compound  space group  system  functional  calculated band gap [eV]  expt.
ordered Ge0.25Si0.75  R3m  (0001) plane strained biaxially by +2%, remaining dimensions unchanged  DFT (PBEsol)  0.41  -
tetragonal BiOCl  P4/nmm  under uniaxial strain of +4.5% in the [110] direction  HSE06@PBE  3.48  unstrained BiOCl (P4/nmm): band gap = 3.19 eV (indirect)